Formula, Case, Theory, Remark, Result
Si2H6* on Si-terminated tetragonal WSi2(112) with O* preadsorbed at 12.9 nm⁻², slab area 1.24 × 10⁻¹⁴ cm² per cell, rev-vdW-DF2, the surface itself rearranges; may include a further rebuilding of the surface, closest H(ads)–Si(surf) contact 1.89 Å; maximum Si-H bond length within the adsorbate 1.55 Å; Si–Si bond distance in the adsorbate 2.35 Å
Si-terminated TaSi2(10-12) with 15.7 Si per nm² preadsorbed plus adsorbed atomic H, slab area 1.53 × 10⁻¹⁴ cm² per cell, rev-vdW-DF2, the layer has a lower arrangement that the search missed; the layer is metastable, closest H(ads)–Si(surf) contact 1.50 Å